Formula  Symmetry  Case  Theory  Remark  Result
HfO2  Pca21  Al on Hf's site, charge +1, spin 1, about C1 symmetry, nucleus: O with 1 Al at 1.94 Å and 3 Hf at 2.14 to 2.39 Å, 2.68 Å from the atom with the most spin  PBEsol on HSE06 geometries  a lower, rearranged state exists; the electron may be partly the host's own  isotropic ¹⁷O HFCC -1.08 MHz; ¹⁷O dipolar hyperfine coupling T (A∥ = a_iso + 2T) -4.18 MHz; integrated spin magnetization in the atom's Voronoi volume 0.053 electrons
α-quartz SiO2  P3221  C on Si's site next to a vacancy of O, charge +1, spin 1/2, about C1 symmetry, nucleus: O with 1 C at 1.28 Å and 1 Si at 1.71 Å, 3.62 Å from the atom with the most spin  HSE06  this charge is never the stable one  isotropic ¹⁷O HFCC -5.72 MHz; ¹⁷O dipolar hyperfine coupling T (A∥ = a_iso + 2T) -1.14 MHz; oxygen-17 quadrupole coupling constant (QCC) -9.12 MHz; asymmetry parameter η 0.55; integrated spin magnetization in the atom's Voronoi volume 0.015 electrons; s-orbital spin population in the atom's PAW sphere 0.001 electrons
indium gallium zinc oxide  #10  complex formed by a substitutional tungsten impurity at the indium site and a zinc-site vacancy, Ga and Zn ordered in rows, charge +2, spin 1/2, on the In site with 6 O at a mean 2.19 Å, about C1 symmetry, nucleus: O with 1 Ga at 1.87 Å and 1 Zn at 2.00 Å, with the most spin  DD-PBE0 on HSE06 geometries  not fully relaxed  isotropic ¹⁷O HFCC -45.1 MHz; ¹⁷O dipolar hyperfine coupling T (A∥ = a_iso + 2T) -129 MHz; oxygen-17 quadrupole coupling constant (QCC) -14.3 MHz; integrated spin magnetization in the atom's Voronoi volume 0.866 electrons
hafnon (hafnium orthosilicate)  -  substitutional nitrogen impurity at the oxygen site, charge 0, spin 1/2, about Cs symmetry, nucleus: O with 1 Si at 1.62 Å and 2 Hf at 2.11 to 2.26 Å, 2.81 Å from the atom with the most spin, mean of 2 alike  DD-PBE0 on HSE06 geometries  -  isotropic ¹⁷O HFCC -2.31 MHz; ¹⁷O dipolar hyperfine coupling T (A∥ = a_iso + 2T) -2.61 MHz; integrated spin magnetization in the atom's Voronoi volume 0.013 electrons